Calculated properties

harmonic transition-state theory on r²SCAN+rVV10//rev-vdW-DF2 run on the reaction Hf(NH3)I3* → Hf(NH2)(HI)I2* on Hf/N-terminated HfN(100) (remark: the same calculation in rev-vdW-DF2 missed its lab check on barriers; the program warned about an electronic state) finished: log10(k_f/s⁻¹) at 200 °C = -2.8, log10(k_f/s⁻¹) at 300 °C = 0.0, log10(k_f/s⁻¹) at 400 °C = 1.9, log10 of the reverse rate constant in s⁻¹ at 300 °C = 6.7
LAK on r²SCAN geometries run on amorphous In-Ga-Zn oxide (In:Ga:Zn = 5:1:6), Zn atom (bonded to 5 O at 1.95 to 2.34 Å), defect-free, quenched sample 1 (remark: such values missed their lab check; a learned potential made the glass) finished: ⁶⁷Zn C_Q = -20.7 MHz
HSE06 on r²SCAN+rVV10 geometries run on tetragonal polymorph of ZrO₂ (P42/nmc) with titanium replacing 6.25% of the host cations, in-plane lattice fixed to the polar phase's (001) plane at -2% biaxial strain, most stable orientation of this phase, one Zr₃₀Ti₂O₆₄ special quasirandom structure (remark: the same calculation in r2SCAN+rVV10 missed its lab check) finished: energy relative to the polar o-phase (Pca2_1) film = 11.1 meV per formula unit
a collision-limit estimate on PBE0-D3(BJ) run on gas-phase reaction B(OtBu)3 → B(OtBu)2 + OtBu (remark: not checked against measurements) finished: maximum possible log10 k∞ at 200 °C, k∞ in s⁻¹ = -37.0, maximum possible log10 k∞ at 300 °C, k∞ in s⁻¹ = -26.7, maximum possible log10 k∞ at 400 °C, k∞ in s⁻¹ = -19.6
PBEsol + Landauer transport run on the fcc Cu(111) / Ca-terminated CrB-type CaSi(010) junction, listed from the bottom up, matched at 6:2 surface cells, strained by up to 1.9%, close-packed rows parallel (remark: the same calculation in r2SCAN missed its lab check on sharp joins of pure metals; an idealized interface; a lower structure may exist) finished: area-specific resistance = 5.21 fΩ m², average electron reflection coefficient, incident from the bottom Cu = 88.8 %, mean electron reflection probability for incidence from the upper CaSi = 41.2 %, area-normalised Landauer conductance, G/A = 0.1247 ×10¹⁵ S/m²
LC-ωPBE-D3(BJ)/SMD//B3LYP-D4 run on Ga-O bond breaking by H₂O₂(aq), without O-O scission, in Ga₂O₃ modeled as a Ga(OH)F(H₂O)-OGa(OH)₂(H₂O) cluster, 3 additional explicit H₂O, etchant at 1 mol L⁻¹, path starting with binding of the new group at the metal center (remark: this method missed its lab check; the change with temperature is unreliable; the metal has fewer neighbors than in many solids, so may react far more easily than its film; the metal may hold too few waters; ωB97M-V's barriers on metals are below measured ones; forms with a further bridge, which can be much lower, were left out) finished: lg(k/s⁻¹) per bond from Eyring theory at 80 °C and c(etchant) = 1 mol/L = 3.8
ωB97X-D3(BJ) run on gaseous SnCl3(OH)⁻, doublet, anion of: trichloro(hydroxo)tin finished: Hirshfeld charge of the tin atom = 0.37 e, least positive Hirshfeld charge at a single Cl center = -0.40 e, highest net charge on an individual chlorine atom from Hirshfeld population analysis = -0.32 e, Hirshfeld charge on the OH ligand = -0.29 e, Hirshfeld spin population on the Sn atom = 0.47, lowest Hirshfeld spin population on a single Cl atom = 0.09
optB88-vdW//rev-vdW-DF2 run on reaction IrCp(CO)2(g) + 3/2 Al(CH3)2Cl(g) → IrAl(s) + 1/2 AlCl3(g) + CpH(g) + 3/2 C2H2(g) + 2 CO(g) + 5/2 H2(g) (remark: this method missed its lab check, putting depositions too far uphill) finished: ΔE_elec of reaction = 4.33 eV, reaction free energy at 200 °C with each gas at 1 bar = 0.86 eV, reaction free energy at 300 °C with each gas at 1 bar = 0.27 eV, reaction free energy at 400 °C with each gas at 1 bar = -0.33 eV